First-principles data

When the etch step (*O)3Si(OH) + HF(g) → (*O)2SiF(OH) + *OH (HF breaking the Si-O back bond) on amorphous SiO₂ surface with an OH density of 4.1 nm⁻² (at one SiO₄ unit with initial-state Si–O distances of 1.60, 1.63, 1.64 and 1.64 Å, lateral cell area 1.45 nm²) is calculated with transition-state theory on HSE06-D3(BJ)//r2SCAN+rVV10 (remark: r2SCAN+rVV10 missed its lab check on barriers; a higher saddle may lie on the way; one patch of a glass that a learned potential made; one site of one small amorphous model; the surface is metastable, as it has a lower form), the log10 r (r in s⁻¹ per free site) from the gas phase at 1 Torr, 25 °C is -11.5, the log10 r (r in s⁻¹ per free site) from the gas phase at 1 Torr, 250 °C is -5.6, the log10 r (r in s⁻¹ per free site) from the gas phase at 1 Torr, 600 °C is -2.4, the log10 of the surface reaction rate constant in s⁻¹ at 25 °C, from the adsorbed state is -10.2, the log10 of the surface reaction rate constant in s⁻¹ at 250 °C, from the adsorbed state is -0.6 and the log10 of the surface reaction rate constant in s⁻¹ at 600 °C, from the adsorbed state is 4.6.

When the reaction SiCl4(g) → SiCl3* + Cl* (dissociative adsorption; the two halves go to the two atoms of one dimer) at whichever two nearby dimer atoms give the lowest path (bare Si and bare Si) on clean Si(001)-(2×1) surface (2.36 nm² surface cell) is calculated with transition-state theory on r2SCAN+rVV10 (remark: this method missed its lab check on barriers), the log10 r (r in s⁻¹ per free site), from the gas phase at 1 Torr and 400 °C is 1.8, the log10 r (r in s⁻¹ per free site), from the gas phase at 1 Torr and 600 °C is 1.8, the log10 r (r in s⁻¹ per free site), from the gas phase at 1 Torr and 800 °C is 1.8, the log10 r (r in s⁻¹ per free site), from the gas phase at 1 Torr and 1000 °C is 1.9, the log10 of the surface reaction rate constant in s⁻¹, starting from the adsorbed state, at 400 °C is 9.8 and the log10 of the surface reaction rate constant in s⁻¹, starting from the adsorbed state, at 600 °C is 10.3.

We ran transition-state theory on RPBE//r2SCAN+rVV10 on the reaction GeCl4(g) → GeCl3* + Cl* (dissociative adsorption; GeCl3 goes to the Si atom and Cl to the Ge atom) at neighbouring atoms of two dimers in one row (bare Si and bare Ge) on H-terminated Si(001)-(2×1) except at the reaction site (2.36 nm² surface cell) (remark: r2SCAN+rVV10 missed its lab check on barriers; a lower path may exist) and found that its log10 r (r in s⁻¹ per free site), from the gas phase at 1 Torr and 400 °C is -3.6, its log10 r (r in s⁻¹ per free site), from the gas phase at 1 Torr and 600 °C is -2.3, its log10 r (r in s⁻¹ per free site), from the gas phase at 1 Torr and 800 °C is -1.4 and its log10 r (r in s⁻¹ per free site), from the gas phase at 1 Torr and 1000 °C is -0.8.

We ran transition-state theory on rev-vdW-DF2//r2SCAN+rVV10 on the etch step (*Si)3CH + H2O(g) → (*Si)3C(OH) + H2(g) (H2O replacing H) on 4H-SiC(000-1), with one H on each top C atom (0.98 nm² cell) (remark: r2SCAN+rVV10 missed its lab check on barriers; a lower path may exist; on the hexagonally stacked one of this polytype's two terraces) and found that its log₁₀ of the barrier-crossing rate (s⁻¹ per free site) from the gas phase at 25 °C and 1 Torr is -63.3, its log₁₀ of the barrier-crossing rate (s⁻¹ per free site) from the gas phase at 250 °C and 1 Torr is -34.9, its log₁₀ of the barrier-crossing rate (s⁻¹ per free site) from the gas phase at 600 °C and 1 Torr is -19.6 and its log10 k (k in s⁻¹, reaction from the adsorbed state, 25 °C) is -57.1.